HSE06 hybrid DFT run on cuprite (Cu2O), Cd on the Cu site (remark: this method missed its lab check) finished: max. stable charge state q = 1 e
HSE06 hybrid DFT run on GaAl7N8 in Cm, Zr on Ga's site, an ordered alloy (remark: a lower state may be missing; a further charge may be stable; this method missed its lab check) finished: max. stable charge state q = 1 e
dielectric-dependent range-separated hybrid r2SCAN run on a vacancy of Bi in free-standing monolayer BiOCl (remark: a further charge may be stable) finished: upper limit of the stable charge-state range = 0.00 e, most negative stable charge state = -2 e
DD-RSH-CAM run on ZnInGaO4 in R3m, No. 160, Y on the Zn site (remark: a further charge may be stable; this method missed its lab check) finished: max. stable charge state q = 1 e, lowest stable charge state = 0.00 e
DD-RSH-CAM run on ZrSiO4 in I41/amd, No. 141, Nb on the Si site (remark: this method missed its lab check) finished: max. stable charge state q = 1 e, lowest stable charge state = -1 e
DD-RSH-CAM run on rhombohedral YOF in R-3m, No. 166, H on the O site (remark: the carriers may be the host's own; a further charge may be stable; this method missed its lab check) finished: max. stable charge state q = 1 e, lowest stable charge state = -1 e
DD-RSH-CAM run on cubic CdS in F-43m, No. 216, Sn on the S site (remark: a further charge may be stable) finished: max. stable charge state q = 4 e, lowest stable charge state = -1 e
HSE06 hybrid DFT run on WO3 in P21/c, No. 14, Ru on the W site finished: max. stable charge state q = 2 e
r2SCAN+rVV10 with HSE06 band edges run on monoclinic As2Se3, F interstitial defect (remark: a lower state may be missing; a further charge may be stable) finished: max. stable charge state q = 1 e, lowest stable charge state = -1 e
DD-RSH-CAM run on LiNbO3-type LiTaO3, Al on the Li site (remark: a further charge may be stable) finished: max. stable charge state q = 2 e, lowest stable charge state = 0.00 e
DD-RSH-CAM run on ordered In0.75Al0.25As in P-43m, No. 215, Ti on the Al site, ordered phase of the alloy (remark: this method missed its lab check) finished: max. stable charge state q = 1 e, lowest stable charge state = 0.00 e
HSE06 hybrid DFT run on inverse spinel Zn2SnO4 in P4122, No. 91, Cl on the O site, Wyckoff site 8d, coordinated by 3 Zn and 1 Sn at an average distance of 2.04 Å (remark: a further charge may be stable; this method missed its lab check) finished: max. stable charge state q = 1 e, lowest stable charge state = 0.00 e
HSE06 hybrid DFT run on tetragonal ZrO2, Al interstitial defect (remark: a lower state may be missing; a further charge may be stable; this method missed its lab check) finished: max. stable charge state q = 3 e, lowest stable charge state = 0.00 e
DD-RSH-CAM run on alpha-Ga2O3, B on the O site (remark: a further charge may be stable) finished: max. stable charge state q = 5 e, lowest stable charge state = -2 e
r2SCAN with HSE06 band edges run on BN in F-43m, Mo on B's site finished: max. stable charge state q = 2 e, lowest stable charge state = -1 e
HSE06 hybrid DFT run on tetragonal BaTiO3 in P4mm, Fe on Ti's site (remark: the perfect host is probably unstable at 0 K; a further charge may be stable; this method missed its lab check) finished: max. stable charge state q = 2 e, lowest stable charge state = -2 e